Simulation summary

Al(CH2CHCH2)(C2H5)(ads) → Al(CH2CHCH2)(ads) + C2H5(ads) on mixed-terminated (Al/Ni) NiAl(110)
functional: optB88-vdW//rev-vdW-DF2
remark: this method puts whole depositions too far uphill
reaction energy (each species adsorbed separately): 0.53 eV

the gas-phase ion-pair formation e⁻ + SiBr(OMe) → SiBr⁺ + OCH3⁻ + e⁻
functional: r2SCAN-D4//ωB97X-D3(BJ)
remark: not checked against measurements
thermochemical threshold energy at 0 K: 10.53 eV

electron-induced heterolytic cleavage BaF2 → BaF⁺ + F⁻ in the gas phase
functional: ωB97M-V//ωB97X-D3(BJ)
remark: not checked against measurements
thermochemical threshold energy at 0 K: 7.42 eV

the gas-phase protolysis Al(CH3)2Cl + HCl → Al(CH3)Cl2 + CH4
functional: transition-state theory with Eckart tunneling on ωB97M-V//ωB97X-D3(BJ)
remark: this method missed its lab check on rates
log10 of the rate constant in cm³ molecule⁻¹ s⁻¹ (100 °C, high-pressure limit): -14.7
log10 of the rate constant in cm³ molecule⁻¹ s⁻¹ (200 °C, high-pressure limit): -14.4
log10 of the rate constant in cm³ molecule⁻¹ s⁻¹ (300 °C, high-pressure limit): -14.1
log10 of the rate constant in cm³ molecule⁻¹ s⁻¹ (400 °C, high-pressure limit): -13.9

reactant complex of the gas-phase abstraction Ru(cymene)(chd) + H → Ru(cyclo[C(CH(CH3)2)CHCHC(CH2)CHCH])(chd) + H2, doublet; chd: 1,3-cyclohexadiene, cymene: p-cymene
functional: PBE0-D3(BJ)//ωB97X-D3(BJ)
remark: not checked against measurements
enthalpy at 298 K relative to the separated reactants: -1.4 kJ/mol

hexagonal La2O3 [P-3m1], Al on La's site, charge -1, spin 1/2, about Cs symmetry, nucleus: La with 7 O at 2.34 to 2.88 Å, 3.74 Å from the atom with the most spin
functional: PBEsol on HSE06 geometries
remark: hardly checked against measurements for such a metal; the cell is far too small for this state; the orbital term is left out, and may be large; the isotropic part lacks core polarization
isotropic ¹³⁹La hyperfine coupling a: 35.2 MHz
axial ¹³⁹La hyperfine coupling b (A∥ = a + 2b): 5.97 MHz

near-interface Si_C defect in SiO2/4H-SiC(11-20), in 4H-SiC, 3.7 Å from interface 2, site coordinated by 4 Si
functional: HSE06
remark: one site in one model; a metastable level; includes a wider rearrangement of the stack; not converged with the cell's size; its depth differs with its charge; this method missed its lab check
vertical level above valence band of 4H-SiC (charge +2 to +1): 2.71 eV
relaxation energy after the vertical transition (charge +2 to +1): 0.60 eV
vertical level above valence band of 4H-SiC (charge +1 to +2): 1.24 eV
relaxation energy after the vertical transition (charge +1 to +2): 0.86 eV
mass-weighted displacement ΔQ between the charge states (+2/+1): 3.1 amu^½ Å

β-silicon nitride, complex formed by a B-on-Si substitution and a P-on-Si substitution, most stable geometry for each charge state
functional: r2SCAN
remark: the supercell may bias an open shell's anisotropy; not checked against measurements
lowest principal value of the elastic dipole (positive if it expands the crystal) (charge +1, Fermi level at the valence band top): -21.3 eV
middle principal value of the elastic dipole (positive if it expands the crystal) (charge +1, Fermi level at the valence band top): -13.7 eV
highest principal value of the elastic dipole (positive if it expands the crystal) (charge +1, Fermi level at the valence band top): -12.3 eV

gaseous (SiF3)2O⁺, doublet, cation of: hexafluorodisiloxane
functional: ωB97X-D3(BJ)
least positive Hirshfeld charge on one F atom: -0.11 e
most positive Hirshfeld charge on one F atom: -0.10 e
Hirshfeld charge on each Si atom: 0.81 e
Hirshfeld charge on the O atom: 0.03 e
lowest Hirshfeld spin population on one F atom: 0.00
highest Hirshfeld spin population on one F atom: 0.03

TiN(111), with a full layer of O in the places of the next N, after adsorbing 6.5 Cl per nm², simulation cell with a 0.93 nm² cross-section parallel to the surface
functional: rev-vdW-DF2//r2SCAN+rVV10
remark: a rebuilt layer, which a real surface needn't reach
work function: 6.39 eV
change in work function from the unmodified surface: 0.58 eV

Al-doped SiGe (F-43m, 2.2×10²⁰ cm⁻³, 0.926% of Si sites substituted), ordered alloy supercell, periodic charge-neutral doping, pristine r2SCAN lattice constants
functional: r2SCAN
remark: not checked against measurements
change from spin-orbit coupling in the Fermi level's depth in the band (undoped host with as many holes in rigid bands): 0.051 eV

amorphous InGaZnO4 with a low mass density of 5.53 g cm⁻³, Ga atom (neighbours O at 1.85, 1.88 and 1.88 Å; H at 1.55 Å; nearest metal Zn at 3.09 Å; 1.55 Å from the defect) at an O vacancy holding one H (charge -1; as H on metal; the missing O was bonded to 1 Ga and 2 Zn; nearest metals Ga at 1.6 Å, Zn at 2.4 Å, Zn at 2.8 Å, Zn at 3.3 Å and Ga at 3.3 Å)
functional: LAK ΔSCF on r2SCAN geometries
remark: not checked against measurements; a learned potential made the glass; metals trap two of the electrons, and in HSE06 such forms are almost never as stable as charge +1; without the cell's charged background, about 0.2 eV higher per unit of positive charge
core-level Ga 2p binding-energy shift (relative to its element's mean in the defect-free film): 0.16 eV